{"formula": "tetragonal SnZr2 (001)", "sg": "I4/mmm, tetragonal", "case": "14.3 Å slab", "xc": "WC", "DOS within ~0.2 eV of EF [states/eV per atom]": 1.704}
{"formula": "monoclinic O4Sc4Se4Ti (001)", "sg": "C2/m, monoclinic", "case": "16.2 Å slab", "xc": "DFT-PBEsol", "DOS within ~0.2 eV of EF [states/eV per atom]": 0.071}
{"formula": "rhombohedral Ir2PdY4 (0001)", "sg": "R-3m, rhombohedral", "case": "15.6 Å slab", "xc": "DFT (r2SCAN)", "DOS within ~0.2 eV of EF [states/eV per atom]": 0.567}
{"formula": "Ti5In4", "sg": "I4/mmm", "case": "(110) surface, 14.3 Å film", "xc": "DFT (r2SCAN)", "DOS within ~0.2 eV of EF [states/eV per atom]": 0.941}
{"formula": "Nb8W", "sg": "I4/mmm", "xc": "DFT (r2SCAN)", "DOS within ~0.2 eV of EF [states/eV per atom]": 1.258}
{"formula": "ScTi3In3", "sg": "P63/m", "case": "(10-11) surface, 7.8 Å film", "xc": "HISS", "DOS within ~0.2 eV of EF [states/eV per atom]": 0.617}
{"formula": "orthorhombic CaCu2Ga4Y (110)", "sg": "Amm2, orthorhombic", "case": "8.9 Å slab", "xc": "DFT (LDA)", "remark": "doubtful", "DOS within ~0.2 eV of EF [states/eV per atom]": 0.408}
{"formula": "monoclinic N4W3Zr3 (100)", "sg": "C2, monoclinic", "case": "15.7 Å slab", "xc": "DFT (r2SCAN)", "DOS within ~0.2 eV of EF [states/eV per atom]": 0.473}